At the r²SCAN level, Li3Cu2Be (P4/mmm) shows a density of 3.21 g/cm^3, an energy relative to competing phases of 49 meV/atom, a cohesive energy (E$_{coh}$) of 2.72 eV per atom and a DOS at E$_F$ of 0.34 per eV per atom.
According to r²SCAN, NaSbP$_2$S$_6$ (P2$_1$, #4) has a density of 2.79 g/cm^3, an energy relative to competing phases of 5 meV/atom and a cohesive energy (E$_{coh}$) of 3.33 eV per atom.
At the r²SCAN level, CsAgCl$_2$ (P4/nmm, #129) shows a density of 4.09 g/cm^3, an energy relative to competing phases of -7 meV/atom and a cohesive energy (E$_{coh}$) of 3.01 eV per atom.
At the r²SCAN level, Sr$_2$AgPBr$_2$ (P6$_3$/mmc, #194) shows a density of 4.27 g/cm^3, an energy relative to competing phases of 31 meV/atom and a cohesive energy (E$_{coh}$) of 3.71 eV per atom.
At the r²SCAN level, WOCl$_3$ (Imm2, #44) (spin-paired calculation) shows a density of 4.23 g/cm^3 and a cohesive energy (E$_{coh}$) of 4.38 eV per atom.
According to r2SCAN+rVV10, Li$_2$LuAlC$_2$ (P3m1, #156) has a density of 6.21 g/cm^3, a cohesive energy (E$_{coh}$) of 4.65 eV per atom and a DOS at E$_F$ of 0.006 per eV per atom.
According to r2SCAN+rVV10, Cs$_2$AgCuO$_2$ (C2/m, #12) has a density of 4.81 g/cm^3, an energy relative to competing phases of 49 meV/atom and a cohesive energy (E$_{coh}$) of 3.39 eV per atom.
According to r²SCAN, CaCO$_3$ (R32, #155) has a density of 2.67 g/cm^3, an energy relative to competing phases of 23 meV/atom and a cohesive energy (E$_{coh}$) of 6.05 eV per atom. In experiments on CaCO3 (R-3c), the cohesive energy is 2849.3 kJ/mol (298 K, enthalpy of atomisation at 298.15 K). In experiments on CaCO3 (calcite, R-3c), the density is 2.71 g/cm³ (298 K).
At the r2SCAN+rVV10 level, LuIrIn (P-62m, #189) shows a density of 13.27 g/cm^3, an energy relative to competing phases of 9 meV/atom, a cohesive energy (E$_{coh}$) of 5.72 eV per atom and a DOS at E$_F$ of 0.57 per eV per atom.
According to r²SCAN, Nb$_3$Be$_2$ (P4/mbm, #127) has a density of 6.92 g/cm^3, an energy relative to competing phases of -13 meV/atom, a cohesive energy (E$_{coh}$) of 5.53 eV per atom and a DOS at E$_F$ of 0.85 per eV per atom.
At the r2SCAN+U level, Ni2InSbO6 (R3) shows a density of 6.73 g/cm^3 and an energy relative to competing phases of 3 meV/atom.
According to r2SCAN+D4, LiGa(CN2)2 (C2/m) has a density of 3.22 g/cm^3 and an energy relative to competing phases of 92 meV/atom.
According to r2SCAN+rVV10, TiNF (Pbcm, #57) has a density of 4.35 g/cm^3, an energy relative to competing phases of 16 meV/atom and a cohesive energy (E$_{coh}$) of 6.09 eV per atom.
According to r²SCAN, Ra$_3$Pd$_2$Hg$_4$ (P-62m, #189) has a density of 10.07 g/cm^3, a cohesive energy (E$_{coh}$) of 2.10 eV per atom and a DOS at E$_F$ of 0.51 per eV per atom.
According to r2SCAN+rVV10, LiGaGe$_2$N$_4$ (I-4, #82) has a density of 5.33 g/cm^3, an energy relative to competing phases of 5 meV/atom and a cohesive energy (E$_{coh}$) of 4.55 eV per atom.
According to r²SCAN, Sr$_2$TaSbO$_6$ (C2/m, #12) has a density of 6.64 g/cm^3, an energy relative to competing phases of 157 meV/atom and a cohesive energy (E$_{coh}$) of 5.83 eV per atom.
According to r²SCAN, ScZrP$_2$ (P4/mmm, #123) has a density of 4.43 g/cm^3, an energy relative to competing phases of 7 meV/atom, a cohesive energy (E$_{coh}$) of 5.75 eV per atom and a DOS at E$_F$ of 0.33 per eV per atom.
At the r²SCAN level, CoCuBe$_2$ (Fm-3m, #225) shows a density of 6.45 g/cm^3, a cohesive energy (E$_{coh}$) of 4.23 eV per atom and a DOS at E$_F$ of 0.23 per eV per atom.
At the r2SCAN+rVV10 level, Cs2NaGaI6 (Fm-3m) shows a density of 4.59 g/cm^3, an energy relative to competing phases of 96 meV/atom and a cohesive energy (E$_{coh}$) of 2.63 eV per atom.
According to r²SCAN, ReRh$_2$ (Cmcm, #63) has a density of 15.64 g/cm^3, an energy relative to competing phases of -33 meV/atom, a cohesive energy (E$_{coh}$) of 6.33 eV per atom and a DOS at E$_F$ of 0.73 per eV per atom.
At the r²SCAN level, Lu$_3$(BO$_3$)(CO$_3$)$_3$ (R-3c, #167) shows a density of 5.40 g/cm^3, an energy relative to competing phases of 31 meV/atom and a cohesive energy (E$_{coh}$) of 6.60 eV per atom.
According to r²SCAN, Mg$_3$ZrN$_3$F (Pm-3m, #221) has a density of 4.30 g/cm^3, an energy relative to competing phases of 13 meV/atom and a cohesive energy (E$_{coh}$) of 5.06 eV per atom.
At the r²SCAN level, ZnH$_2$ (I-42d, #122) shows a density of 3.12 g/cm^3, an energy relative to competing phases of 65 meV/atom and a cohesive energy (E$_{coh}$) of 1.98 eV per atom.
At the r²SCAN level, Na3AsS3 (R3c) shows a density of 2.57 g/cm^3, an energy relative to competing phases of 13 meV/atom and a cohesive energy (E$_{coh}$) of 3.14 eV per atom. As measured, Na3AsS3 (P213) has a density of 2.47 g/cm³.
According to LDA, Mg$_2$Cu (Pnma, #62) has a density of 3.74 g/cm^3 and a DOS at E$_F$ of 0.35 per eV per atom.
According to r²SCAN, Pd$_2$PbBi (P-6m2, #187) has a density of 11.72 g/cm^3, an energy relative to competing phases of 3 meV/atom, a cohesive energy (E$_{coh}$) of 3.62 eV per atom and a DOS at E$_F$ of 0.49 per eV per atom.
At the r²SCAN level, NiCuAl2 (P4/mmm) shows a density of 5.97 g/cm^3, an energy relative to competing phases of 27 meV/atom, a cohesive energy (E$_{coh}$) of 4.39 eV per atom and a DOS at E$_F$ of 0.22 per eV per atom.
According to r²SCAN, LiIrPtAl (P4/nmm) has a density of 13.52 g/cm^3, an energy relative to competing phases of 35 meV/atom, a cohesive energy (E$_{coh}$) of 5.33 eV per atom and a DOS at E$_F$ of 0.31 per eV per atom.
At the r2SCAN+rVV10 level, Cs2SiTe3 (C2/m) shows a density of 4.30 g/cm^3, an energy relative to competing phases of -5 meV/atom and a cohesive energy (E$_{coh}$) of 3.16 eV per atom.
At the r²SCAN level, CaCr2As2 (I4/mmm) shows a density of 5.03 g/cm^3, an energy relative to competing phases of 36 meV/atom, a cohesive energy (E$_{coh}$) of 3.61 eV per atom and a DOS at E$_F$ of 0.48 per eV per atom.
According to r2SCAN+rVV10, Ba$_2$ZrTe$_2$S$_2$ (I4/mmm, #139) has a density of 5.18 g/cm^3 and a cohesive energy (E$_{coh}$) of 5.13 eV per atom.
At the rev-vdW-DF2 level, Na$_3$HO (R-3m, #166) shows a density of 1.88 g/cm^3 and an energy relative to competing phases of 34 meV/atom.